Computed values

clean Cu(111), reaction [C4H9S]* + Ru(dmpd)2 → dmpd* + [C4H9S]Ru(dmpd) (Ru(dmpd)2 = bis(2,4-dimethylpentadienyl)ruthenium) at a full inhibitor layer of butanethiol (bound by BuSH → C4H9S* + ½ H2; 6.1 per nm²), less one molecule per cell,, 1.48 nm² cell, gas at 10 Pa
functional: transition-state theory on optB88-vdW//r2SCAN+rVV10
remark: not checked against measurements; an inhibitor lifts off the surface, over an unknown barrier; from a constrained structure, not a true saddle; with estimated vibrations
log10 of the rate constant from the adsorbed state in s⁻¹ at 250 °C: -29.2